With r2SCAN, we obtain for Ag₄Al₃ (C2/m) a hyperbolic bandwidth of 0.00 eV and an interband ε2 averaged over 800–2500 nm of 56.
Calculations on MgCuIn₂ (P4mm) with r2SCAN yield a hyperbolic bandwidth of 0.00 eV and an interband ε2 averaged over 800–2500 nm of 54.
Calculations on Ba3Mg2Ag4Zn2 (P-3m1) with r2SCAN yield a hyperbolic bandwidth of 0.00 eV and an interband ε2 averaged over 800–2500 nm of 34.
With r2SCAN+rVV10, we obtain for TaS3 (P21/m) a hyperbolic bandwidth of 1.39 eV and an interband ε2 averaged over 800–2500 nm of 4.1.
Calculations on Mg₃RhGa (Pmmn) with r2SCAN yield a hyperbolic bandwidth of 0.00 eV and an interband ε2 averaged over 800–2500 nm of 24.
With r2SCAN, we obtain for Nb₆VW₂ (C2/m) a hyperbolic bandwidth of 0.00 eV and an interband ε2 averaged over 800–2500 nm of 37.
With r2SCAN, we obtain for GdRh₅ (P6/mmm) a hyperbolic bandwidth of 0.00 eV and an interband ε2 averaged over 800–2500 nm of 59.
Calculations on CaAuIn₄ (Cmcm) with r2SCAN yield a hyperbolic bandwidth of 0.00 eV and an interband ε2 averaged over 800–2500 nm of 57.
With r2SCAN, we obtain for La₃Ir₇Ge₂ (R-3m) a hyperbolic bandwidth of 0.00 eV and an interband ε2 averaged over 800–2500 nm of 53.
Calculations on BaAu₃Bi (C2/m) with r2SCAN+rVV10 yield a hyperbolic bandwidth of 0.00 eV and an interband ε2 averaged over 800–2500 nm of 30.
Calculations on Mg₈RhIr₂ (Immm) with r2SCAN yield a hyperbolic bandwidth of 0.00 eV and an interband ε2 averaged over 800–2500 nm of 34.
With r2SCAN, we obtain for YPd₅Si₂ (Immm) a hyperbolic bandwidth of 0.00 eV and an interband ε2 averaged over 800–2500 nm of 43.
With r2SCAN, we obtain for Ca₂Pd₃As₃ (Immm) a hyperbolic bandwidth of 0.00 eV and an interband ε2 averaged over 800–2500 nm of 24.
Calculations on SrNiIn₅ (P4/mmm) with r2SCAN yield a hyperbolic bandwidth of 0.00 eV and an interband ε2 averaged over 800–2500 nm of 47.
With r2SCAN, we obtain for Ni₆AlGe (P4/mmm) a hyperbolic bandwidth of 0.00 eV and an interband ε2 averaged over 800–2500 nm of 42.
With r2SCAN+rVV10, we obtain for Ca2La4As3N2 (I4/mmm) a hyperbolic bandwidth of 0.46 eV and an interband ε2 averaged over 800–2500 nm of 1.0.
Calculations on TiNb5 (Cmmm) with r2SCAN yield a hyperbolic bandwidth of 0.00 eV and an interband ε2 averaged over 800–2500 nm of 43.
Calculations on YSc₂HfN₄ (P2/m) with r2SCAN yield a hyperbolic bandwidth of 0.00 eV and an interband ε2 averaged over 800–2500 nm of 0.88.
With r2SCAN, we obtain for La₄ZnAl₂ (R-3m) a hyperbolic bandwidth of 0.00 eV and an interband ε2 averaged over 800–2500 nm of 37.
Calculations on NiCu₅Zn₂ (P4/mmm) with r2SCAN yield a hyperbolic bandwidth of 0.00 eV and an interband ε2 averaged over 800–2500 nm of 21.
With r2SCAN, we obtain for BaAgIn₂ (R3m) a hyperbolic bandwidth of 0.00 eV and an interband ε2 averaged over 800–2500 nm of 21.
With r2SCAN, we obtain for Sr3LaMg8 (R3m) a hyperbolic bandwidth of 0.00 eV and an interband ε2 averaged over 800–2500 nm of 47.
With r2SCAN, we obtain for Sc6RhAl5 (Cmmm) a hyperbolic bandwidth of 0.00 eV and an interband ε2 averaged over 800–2500 nm of 36.
With r2SCAN, we obtain for ScNiPt₄Ga₂ (P4/mmm) a hyperbolic bandwidth of 0.00 eV and an interband ε2 averaged over 800–2500 nm of 35.